non-crystalline In-Zn oxide of metal composition In:Zn = 1:1, Zn atom (bonded to 4 O; to 5 O without the defect; 2.93 Å from the defect) at interstitial H (charge -1; as H on metal; nearest metals In at 1.8 Å, Zn at 1.9 Å, In at 2.5 Å, In at 2.8 Å and Zn at 2.8 Å) by LAK on r2SCAN geometries (remark: such values missed their lab check; a learned potential made the glass; usually not the lowest form at this charge) -> zinc-67 quadrupolar coupling C_Q 18.9 MHz
amorphous InGaZnO4 of low density (5.53 g/cm³), O atom (neighbours Ga at 1.84 Å (which has 4 O), Ga at 1.86 Å (3 O), In at 2.30 Å (6 O); 2.48 Å from the defect) at an O vacancy (charge +1; the missing O was bonded to 2 Ga and 3 Zn; nearest metals Ga at 1.6 Å, Zn at 2.3 Å, Zn at 2.4 Å, Ga at 2.4 Å and Zn at 2.4 Å) by DFT-r2SCAN (remark: a learned potential made the glass; this form is never the stable one in HSE06) -> local s spin magnetization inside the PAW sphere 0.006 electrons, p-orbital spin population in the atom's PAW sphere 0.059 electrons
Σ33 (714)/[11-2] symmetric tilt boundary of bcc-W by DFT-PBEsol (remark: not checked against measurements) -> W<sub>sep</sub> 5.20 J/m2
planar-constrained hexagonal h-AlN with 8.33% of the cations replaced by La, σ = 0, single SQS configuration, Al<sub>44</sub>La<sub>4</sub>N<sub>48</sub> by DFT-r2SCAN (remark: not checked against measurements) -> energy relative to the wurtzite phase 282.4 meV per formula unit
shorted PbTiO<sub>3</sub>-based FeCAP (P4mm phase, (001) orientation) with Pt(001) electrodes, 17 cation planes thick, ending in TiO2, at -2% biaxial strain, fcc Pt strained to fit the film, abrupt single-domain model, planes counted from the interface that the polarization points away from by r2SCAN+rVV10 (remark: not checked against measurements) -> out-of-plane polar cation–anion displacement in cation layer 13 0.46 Å, out-of-plane polar cation–anion displacement in cation layer 14 0.66 Å, out-of-plane polar cation–anion displacement in cation layer 15 0.46 Å, out-of-plane polar cation–anion displacement in cation layer 16 0.66 Å, out-of-plane polar cation–anion displacement in cation layer 17 0.56 Å
rearranged F-containing amorphous Al<sub>2</sub>O<sub>3</sub> after adsorption of 3.6 HF/nm², A = 1.11 nm² per surface cell by r2SCAN+rVV10 (remark: a rebuilt layer, which a real surface needn't reach; from a provisional projection; one patch of a glass that a learned potential made) -> mean ICOHP for H-O pairs where the added H binds to 1 O -8.94 eV, average covalent bond order ICOBI between H and O for newly added H bonded to 1 O 0.72
H-free a-SiO_xC_y with 9 at.% C (cell composition Si<sub>42</sub>C<sub>10</sub>O<sub>64</sub>), reaction Si-C + H2O → Si-OH + H-C of one molecule with one Si-C bond, at one 1.98 Å bond picked for a low product, with the attacked Si bonded to 3 O and 1 C, and the leaving C to 4 Si at angles of 108°, 108° and 120° to the bond by rev-vdW-DF2 on r2SCAN+rVV10 geometries (remark: the same calculation in r2SCAN+rVV10 missed its lab check on reaction energies; the glass is a bond-switching model) -> reaction energy ΔE referenced to the isolated molecule and the bare glass, negative if favorable -1.70 eV
perovskite SrTiO3 with 4 Ba for Sr in 8 formula units, one quasi-random cell, stress-free, space group Cc, pseudocubic axes a ≤ b ≤ c by DFT-PBEsol (remark: the same calculation in r2SCAN+rVV10 missed its lab check; the cell is polar, so this may be a frozen ferroelectric's response; omits the quantum motion that keeps real SrTiO3 non-polar) -> frequency of the a-polarised soft phonon 92 cm-1, soft-mode wavenumber along b 92 cm-1, ω<sub>soft</sub> (E ∥ c) 91 cm-1, soft-mode dielectric strength normalised to the sum over all polar phonons (E ∥ a) 0.11, ratio of the soft-mode dielectric strength to the ionic permittivity along b 0.11, relative contribution of the soft mode to the lattice dielectric constant along c 0.15